{"formula": "GaTlF6", "sg": "R-3, No. 148", "xc": "optB88-vdW", "volume [Å^3/atom]": 13.3}
{"formula": "NaYOsH6", "sg": "F-43m, No. 216", "case": "at 4 GPa", "xc": "TASK", "calculated minimum direct band gap [eV]": 3.854}
{"formula": "Li2In2SeS3", "sg": "C2, No. 5", "xc": "PET-OMat-S (machine-learned potential)", "isotropic shear modulus μ (Hill approximation) [GPa]": 16.42, "modulus of elasticity (Hill average) [GPa]": 42.61, "highest zone-center phonon frequency of the computed cell [cm-1]": 350.6, "νH": 0.297, "speed of sound (longitudinal, polycrystalline) [km s⁻¹]": 3.982, "shear sound speed (polycrystalline) [km s⁻¹]": 2.139}
{"formula": "ScCo2Al", "sg": "Fm-3m, No. 225", "case": "on the lattice of ScCo2Sn", "xc": "GGA-PBEsol", "magnetic moment per atom [μB per atom]": 0.00}
{"formula": "Y6AlGaSe4", "sg": "C2/m", "xc": "GGA-PBEsol", "formation energy per atom [eV per atom]": -1.43}
{"formula": "InGa3N3As", "sg": "P3m1, No. 156", "xc": "LDA", "volume [Å^3/atom]": 14.7}
{"formula": "CaSc2In3", "sg": "P4/mmm, No. 123", "xc": "vdW-DF-cx", "remark": "doubtful: it includes the strain energy of another functional's geometry", "formation energy per atom [eV per atom]": -0.48}
{"formula": "CaSn2S3", "sg": "I4/mmm, No. 139", "xc": "LDA", "volume [Å^3/atom]": 22.7}